Calculations on gaseous TiCl3(dmae)⁺ (doublet, rearranged, cation of: trichloro(2-dimethylaminoethoxo)titanium) with ωB97X-D3(BJ) yield a shortest titanium–chlorine distance of 2.149 Å, a Ti–O separation of 1.757 Å and a Ti–N separation of 3.907 Å.